V2ZrCrN4 [Pmmm]; TM; calculated band gap 0.00 eV
HfZr4C4N [I4/mmm], (110) facet, film thickness 9.3 Å; HISS; calculated band gap 0.00 eV
AgBO2 [C2/c], (001) facet, film thickness 3.8 Å; HSE06 hybrid DFT; calculated band gap 4.38 eV
Ca2Ag4Sn3Ge [Amm2]; r2SCAN meta-GGA; calculated band gap 0.00 eV
MnCo4Pd [P2/m]; DFT (PBEsol); calculated band gap 0.00 eV
Sr3Au2Ga4 [C2/m], (001) facet, film thickness 16.9 Å; HSE06 hybrid DFT; calculated band gap 0.00 eV
PtAg3Zn4 [P4/mmm], (110) surface, 10.2 Å film; DFT-LDA; calculated band gap 0.00 eV
TiNb2Mo [F-43m], (110) facet, film thickness 4.5 Å; DFT-LDA; calculated band gap 0.00 eV
FrLuSe2, (11-20) film, roughly 8 angstroms thick, using the ordered phase's crystallographic axes, outermost francium atoms replaced by thallium; HSEsol; calculated band gap 2.21 eV
La6AgAuO12 [C2/m]; HSE12; calculated band gap 3.01 eV
URuB4 [Cmmm], (010) facet, film thickness 14.0 Å; HISS; calculated band gap 0.00 eV
YNb2Ru3 [P4/mmm], (110) facet, film thickness 8.9 Å; HSE12; calculated band gap 0.00 eV
MoRu2, (0001) film, about 13 Å thick, with Ni for the outermost Ru; r2SCAN meta-GGA; calculated band gap 0.00 eV
WTiO4 [P21], (001) facet, film thickness 10.1 Å; HSE06 hybrid DFT; calculated band gap 0.79 eV
PtPS [P213]; HSE06 hybrid DFT; calculated band gap 0.00 eV
BaNi2Ga2 [I4/mmm], (100) facet, film thickness 6.2 Å; HSEsol; calculated band gap 0.00 eV
Zn2TiSnO6 [R3]; r2SCAN meta-GGA; calculated band gap 3.11 eV
PtAg3, (11-20) film, about 8 Å thick ({110} on the underlying cubic axes); HSEsol; calculated band gap 0.00 eV
MgHg2S3 [Cmc21], (100) facet, film thickness 6.1 Å; DFT (PBEsol); calculated band gap 2.08 eV
TiMo3Ga2C2 [P3m1]; MS1; calculated band gap 0.00 eV
CaCu2Ge [P63/mmc], (10-10) facet, film thickness 10.7 Å; HSE06 hybrid DFT; calculated band gap 0.00 eV
Ba2MgAu [P4/mmm], (110) facet, film thickness 11.4 Å; HSE06 hybrid DFT; calculated band gap 0.00 eV
Sr3RhN3 [P63/m], (0001) surface, 7.9 Å film; r2SCAN+SOC; calculated band gap 0.00 eV
Sc4Au2AgGa [R-3m], (11-20) facet, film thickness 9.5 Å; HSE06 hybrid DFT; calculated band gap 0.00 eV
ZrCuSn [P-6m2]; vdW-DF2; calculated band gap 0.00 eV
Sc6MnGa5 [Immm], (001) facet, film thickness 20.8 Å; HSE06 hybrid DFT; calculated band gap 0.00 eV
Ir2PdSi2 [P4/mbm], (100) facet, film thickness 14.0 Å; DFT (PBEsol); calculated band gap 0.00 eV
Ga3Al2P4Sb [R3m], (11-20) facet, film thickness 7.9 Å; HSE06 hybrid DFT; calculated band gap 1.54 eV
Y2Pt3PdCd2 [Cm]; r2SCAN meta-GGA; calculated band gap 0.00 eV
HfIr8 [I4/mmm], (110) surface, 11.6 Å film; DFT-LDA; calculated band gap 0.00 eV
Au6Ag2Ge [Cmmm], (010) surface, 21.1 Å film; r2SCAN meta-GGA; calculated band gap 0.00 eV
Sn5GeSe12 [C2]; HLE17; calculated band gap 1.59 eV